DFT results

According to PET-OMat-S (machine-learned potential), a (11-20) slab of InGa₂AlSb₄ (space group R3m) (t_film = 4.4 Å) has an E_surf of 0.36 J m⁻².
At the SevenNet-l3i5 (machine-learned potential) level, a (100) slab of FeB-type HfSi (t_film = 3.4 Å) shows an E_surf of 2.10 J m⁻².
According to PBE, a (001) slab of rocksalt LuS (space group Fm-3m) (t_film = 15.9 Å) (remark: doubtful: it includes the strain energy of another functional's geometry) has an E_surf of 0.46 J m⁻².
According to PBEsol, the (100) surface of TaNbP2 (space group Imm2) (10.0 Å film) has an E_surf of 3.03 J m⁻².
According to PBEsol, a (100) slab of Cu₃Al₂ (space group C2/m) (t_film = 10.6 Å) has an E_surf of 1.67 J m⁻².
At the MEAM (force field) level, a (111) slab of face-centered cubic Pt (t_film = 11.4 Å) shows an E_surf of 1.71 J m⁻². In experiments on Pt (Fm-3m), the mean surface energy is 2.28 J/m² (solid at melting point).
At the PET-OMat-S (machine-learned potential) level, a (101) slab of KFe₂As₂ (space group I4/mmm) (t_film = 7.2 Å) shows an E_surf of 0.80 J m⁻².
At the PBE level, the (010) surface of TaNb2WO8 (space group Cmm2) (10.5 Å film) (remark: doubtful: it includes the strain energy of another functional's geometry) shows an E_surf of 1.26 J m⁻².
According to PBE, a (010) slab of Sr₂CuO₃ (space group Immm) (t_film = 6.0 Å) has an E_surf of 1.02 J m⁻².
At the rev-vdW-DF2 level, the (010) surface of TaNb2N3 (space group Amm2) (5.9 Å film) (remark: doubtful: it includes the strain energy of another functional's geometry) shows an E_surf of 3.33 J m⁻².
According to MACE-MPA-0 (machine-learned potential), a (010) slab of TiW (space group Cmmm) (t_film = 4.5 Å) has an E_surf of 2.27 J m⁻².
According to PET-MAD-S 1.6 (machine-learned potential), a (101) slab of KInTe₂ (space group I4/mcm) (t_film = 11.3 Å) has an E_surf of 0.36 J m⁻².